Computed values

## V_O + N near the interface of a-Al2O3 on a-InGaZn4O7, distance from interface 1 into the amorphous Al2O3: 0.7 Å
HSE results
remark: one site in one model; this method missed its lab check
isotropic hyperfine coupling constant A_iso of the 14N nucleus with the most spin density, charge state 0: 26.0 MHz

## dissociation of CH3N* into CH2N* and H* on N-terminated ε-TaN(10-11)
optB88-vdW//rev-vdW-DF2 results
remark: the same calculation in rev-vdW-DF2 missed its lab check
forward barrier Ea,fwd, referenced to the adsorbed reactant: 0.85 eV

## gas-phase electron-impact dissociative ionization e + WOCl2 → WCl2⁺ + O + 2e
B2GP-PLYP-D3(BJ)//ωB97X-D3(BJ) results
remark: not checked against measurements; a ground state's spin is unsure
thermochemical threshold at 0 K: 15.81 eV

## aqueous cleavage of the Si-H bond of Si(SiH3)(NH2)(OH)-H (a cluster model of silicon with nitrogen) by HF2⁻, microsolvated by 3 extra waters, 1 mol/L etchant, associative route
LC-ωPBE-D3(BJ)/SMD//B3LYP-D4 results
remark: this method missed its lab check; probably overstates the barrier, as another protonated group would leave first
largest free energy barrier at 25 °C measured from the reactants or any preceding minimum: 74.7 kJ mol⁻¹
log10 of the per-bond transition state theory rate in s⁻¹ at 25 °C in 1 M etchant: -0.3

## reaction Ru(EtCp)(dmpd)* → Ru(dmpd)* + (EtCp)* on Ru(0001) precovered with 0.6 (EtCp) per nm², 1.59 nm² cell, dmpd: 2,4-dimethylpentadienyl
RPBE//rev-vdW-DF2 results
remark: DFT didn't follow the whole path; the saddle is mainly another motion than the bond's breaking; the reactant is unbound in this method, so this means little
forward barrier Ea,fwd, referenced to the adsorbed reactant: 1.62 eV

## freestanding (100)-oriented rutile SnO2 (P42/mnm) film 4 cation layers thick, bare surfaces
one-shot HSE06 on r²SCAN+rVV10 orbitals and geometries results
remark: not checked against measurements; the k-mesh can miss a band edge
mean IE of the two faces: 9.20 eV

## the gas-phase reaction Ru(CO)4(PEt3) → Ru(CO)3(PEt3) + CO
CCSD(T)//PBE0-D3(BJ) results
BDE_298: 135.9 kJ mol⁻¹

## (Zn, Mo)-codoped w-GaN with Zn on 6.25% and Mo on 2.08% of cation sites, fully relaxed, one Ga44Zn3MoN48 SQS, lowest unconstrained polarization switching pathway found for 48 f.u.
DFT-LDA results
remark: not checked against measurements
switching barrier Eb: 111.0 meV per formula unit

## interstitial O in amorphous InGaZnO4 (cooled at 270 K/ps), charge -1, with O bonded to Zn at 1.94 Å, In at 2.09 Å, Ga at 2.23 Å
r²SCAN results
remark: a learned potential made the glass
q_Bader of that O: -1.00 e

## Ta in Im-3m, free-standing 0.48 nm thick (111) film, 5 atomic layers, 300 K, current along [1-21]
PBEsol on rescaled r²SCAN geometries results
remark: not checked against measurements; functionals differ widely on its moments
Sharvin conductance per unit width with EF shifted by -0.2 eV: 4.53 G₀/nm
Sharvin conductance per unit width with EF shifted by -0.1 eV: 4.27 G₀/nm
Sharvin conductance per unit width with EF shifted by +0.1 eV: 5.21 G₀/nm
Sharvin conductance per unit width with EF shifted by +0.2 eV: 4.97 G₀/nm

## amorphous Ga-Zn oxide (Ga:Zn = 5:1), O atom (bonded to 3 Ga; 3.97 Å from the defect) at interstitial H (charge -1; as H on metal; nearest metals Ga at 1.6 Å, Ga at 2.1 Å, Ga at 3.0 Å, Ga at 3.1 Å and Zn at 3.3 Å)
r²SCAN results
remark: such values missed their lab check; a learned potential made the glass; usually not the lowest form at this charge; includes a lasting rearrangement of the glass
¹⁷O QCC (C_Q): 3.21 MHz
asymmetry parameter η of the electric field gradient tensor: 0.32

## wurtzite ZnO in P6_3mc, #186, Li(Zn)-Si(Zn) associate, charge +1, atom: Si with 4 O at 1.64 to 1.67 Å, part of the defect
PBEsol ΔSCF on r²SCAN geometries results
remark: such values missed their lab check; the frozen core may make Si's shifts 10 to 20% too large
Si 2p binding energy minus that of silicon substituting for zinc in charge state +2: -0.46 eV

## the reaction HCOOH* → HCO* + OH* on Mo(110) precovered with 10.7 F per nm², 1.12 nm² cell
harmonic transition-state theory on RPBE//rev-vdW-DF2 results
remark: the layer has a lower arrangement that the search missed; the barrier may be too high, as the path starts above the reactants' lowest state; the layer rearranges into a higher form than its reference, and a lower one may exist; any barrier to entering the layer is left out
log10 of the reactive sticking probability at 300 °C, assuming no blocking by the layer: -7.5

## (111)-oriented polar orthorhombic Hf0.5Zr0.5O2 (space group Pca2_1) between short-circuited (0001)-oriented ruthenium electrodes, 6 cation monolayers, chemically ordered, hcp Ru epitaxially strained to the film, sharp interfaces, monodomain, P referenced to Fm-3m fluorite, 1/2 ML H added at the top interface (1 ML = one per outermost cation), P pointing up
LDA on r²SCAN+rVV10 geometries results
remark: not checked against measurements; includes any change in the interface's reconstruction
energy change from the stoichiometric interface (relative to H2 at 0 K, uncorrected): -0.75 eV per H added

## reaction Ir(MeCp)(cod)* → Ir(cyclo[C(CH2)CHCHCHCH])(cod)* + H* on Ir(111), cod: 1,5-cyclooctadiene
optB88-vdW//rev-vdW-DF2 results
remark: the same calculation in rev-vdW-DF2 missed its lab check
forward barrier Ea,fwd, referenced to the adsorbed reactant: 0.70 eV
Ea,app (from the gas-phase reactant): -0.67 eV

## vacant O site with nitrogen introduced, located close to where amorphous Al2O3 meets the (001) face of bixbyite In2O3, 4.7 Å from interface 1, on the bixbyite In2O3 side
HSE results
remark: one site in one model; a metastable level; this method missed its lab check
E(+2/+1) − EV in bixbyite In2O3: 1.72 eV
E(+1/0) − EV in bixbyite In2O3: 1.48 eV

## reaction of the silicon oxynitride model cluster SiF3-OSi(NH2)3 with aqueous HF2⁻ to break the Si–O bond, microsolvated by 3 extra waters, 1 mol/L etchant, associative route
PBE0-D3(BJ)/SMD//B3LYP-D4 results
remark: this method missed its lab check
largest free energy barrier at 25 °C measured from the reactants or any preceding minimum: 52.6 kJ mol⁻¹
log10 of the per-bond transition state theory rate in s⁻¹ at 25 °C in 1 M etchant: 3.6

## hexagonal SrAg5 in P6/mmm, #191
PBEsol + Boltzmann transport results
remark: the same calculation in r2SCAN missed its lab check
a-axis phonon-limited resistivity at 673 K: 20.9 μΩ·cm
ρc(673 K), phonon-limited: 10.2 μΩ·cm
orientationally averaged phonon-limited resistivity at 673 K: 15.5 μΩ·cm

## gaseous Cu(CO)3, name: tricarbonylcopper
ωB97M-V//ωB97X-D3(BJ) results
remark: not checked against measurements
vertical IE: 6.04 eV
adiabatic IP: 5.84 eV
electron affinity at the fixed neutral geometry: 0.66 eV
AEA: 0.76 eV
anion VDE: 0.86 eV

## bare Si(100) in the p(2×2) buckled-dimer reconstruction, surface Si atom (bonded to 3 Si, and to Al of the adsorbate; 0.1 Å below the adsorbate-free surface's top heavy atom; one of 2 alike) beside reacted AlMe3 (split into C2H6Al (on Si) and CH3 (on Si)), adsorption density 0.85 nm⁻²
r²SCAN on r²SCAN+rVV10 geometries results
remark: other products may be lower
Q_Bader of Si (ground state): -0.30 e
Bader charge on core-ionised Si, counting the hole's positive charge: -1.42 e
max–min spread in initial-state Si 2p3/2 chemical shifts among like atoms: 0.28 eV

## amorphous 2:2:1 indium-gallium-zinc oxide, O atom (bonded to 4 In; 2.81 Å from the defect) at interstitial H (charge +1; as a hydroxyl; nearest metals In at 2.6 Å, Ga at 2.6 Å, In at 2.7 Å, Ga at 2.7 Å and Ga at 3.0 Å)
LAK on r²SCAN geometries results
remark: such values missed their lab check; a learned potential made the glass
¹⁷O QCC (C_Q): 1.32 MHz

## cubic PbSe in Fm-3m, #225, coherent twin on (111) whose composition plane is an anion layer, periodic images 28 Å apart
r²SCAN results
remark: not checked against measurements
calculated bandgap narrowing: 0.072 eV
valence-band offset relative to the perfect crystal (positive when the edge is higher): 0.030 eV
conduction band minimum relative to that of the pristine bulk: -0.042 eV

## amorphous 4:1:1 indium-gallium-zinc oxide, Zn atom (bonded to 5 O; 3.91 Å from the defect) at interstitial H (charge +1; as a hydroxyl; nearest metals In at 2.7 Å, Ga at 2.7 Å, In at 2.7 Å, In at 2.8 Å and In at 2.9 Å)
r²SCAN results
remark: such values missed their lab check; a learned potential made the glass
⁶⁷Zn quadrupolar coupling constant C_Q: 26.4 MHz
asymmetry parameter η of the electric field gradient tensor: 0.33

## beta-Ga2O3 in C2/m, Cu on Ga's site, charge +1, spin 3/2, on the Ga site with 6 O at a mean 2.00 Å, about Cs symmetry, nucleus: Ga with 4 O at 1.81 to 1.93 Å, 3.48 Å from the atom with the most spin, mean of 2 alike
DD-PBE0 on HSE06 geometries results
nuclear quadrupole coupling constant (NQCC) of gallium-69: 36.5 MHz
local spin population from Voronoi analysis: -0.005 electrons

## O vacancy in amorphous In–Ga–Zn–O with a cation ratio In:Ga:Zn of 3:1:2, 168-atom model no. 6, EF = E_CBM, chemical potential from ½O2
r²SCAN results
remark: a learned potential made the glass; not checked against measurements; corrected for the glass's own relaxation
ΔEf of the most stable configuration among the sites, q = 0: 2.59 eV

## bare Si(100), with buckled dimers (p(2×2)) versus amorphous Si2N2O with 1.7 NH2, 3.4 OH and 3.4 NH per nm², initial uptake of Ge2H6 with no inhibitor, precursor supplied at 10 Pa
transition-state theory on r²SCAN+rVV10 (no better than guessing on published processes) results
remark: this method missed its lab check on sticking probabilities; first steps on ideal surfaces, not a film's selectivity; one patch of a glass that a learned potential made; the limits are for a further step that takes 1 s or no time; the slab has a lower form; this approach missed its lab check on selectivity; uptake on Si2N2O is rough
lower-bound log10 uptake selectivity (rate on bare Si over rate on Si2N2O) at 600 °C: 10.4
upper limit of the log10 uptake rate ratio, bare Si vs. Si2N2O, at 600 °C: 11.7

## solid Co(C5Me5)2, molecular crystal, space group Cmce, 2 formula units per primitive cell
r²SCAN+rVV10//rev-vdW-DF2 results
remark: the same calculation in rev-vdW-DF2 missed its lab check on differences between like compounds; the crystal has an imaginary mode
static sublimation energy without vibrational contributions: 122.5 kJ mol⁻¹
subl. enthalpy (298 K): 117.5 kJ mol⁻¹

## SiF3N(CH3)2* → N(CH3)2* + SiF3* on Si-terminated PtSi(011) (b < a < c)
RPBE//rev-vdW-DF2 results
remark: not checked against measurements
reaction energy E_rxn, non-interacting separate adsorbates: -1.14 eV

## bare Rh(111), Mo atom (in Cl4Mo; bonded to 4 Cl, and to 3 Rh of the surface) of the adsorbed product of the step MoCl5 → MoCl4* + Cl*, coverage 1.01 per nm²
r²SCAN+rVV10 results
remark: the product may have lower forms
minimum Mo–Cl bond length: 2.39 Å
maximum Mo–Cl bond length: 2.49 Å
min. Mo-Rh bond length (to surface): 2.30 Å
distance from Mo to the farthest surface Rh atom bonded to it: 2.80 Å
z − z(top heavy atom of the adsorbate-free surface): 2.0 Å

## the gas-phase dissociation SiEt(NMe2)⁺ → Si(NMe2)⁺ + C2H5
ωB97M-V//ωB97X-D3(BJ) results
remark: not checked against measurements
energy of dissociation at 0 K: 1.68 eV

## the aqueous cleavage of the Hf-N bond of Hf(NH2)3-NHHf(NH2)3 (a cluster model of a nitrogen-rich nitride of Hf) by H2O2 (keeping its O-O bond), 3 further explicit waters, etchant at 1 mol/L, an alternative to the lowest path found, a path on which the metal first binds the new group
LC-ωPBE-D3(BJ)/SMD//B3LYP-D4 results
remark: this method missed its lab check; the metal has fewer neighbors than in many solids, so may react far more easily than its film; the metal may hold too few waters; ωB97M-V's barriers on metals are below measured ones; forms with a further bridge, which can be much lower, were left out
largest free energy barrier at 25 °C measured from the reactants or any preceding minimum: 60.8 kJ mol⁻¹

## aqueous half-reaction [VOCl(OH)(H2O)3]⁺ + e⁻ ⇌ [VOCl(OH)(H2O)2] + H2O
r²SCAN-D4/SMD//B3LYP-D4 with no outer waters and a literature proton hydration energy results
remark: the same calculation in ωB97M-V/SMD missed its lab check; the method's mean absolute error on like measurements is 0.26 V
standard reduction potential vs. SHE: 0.83 V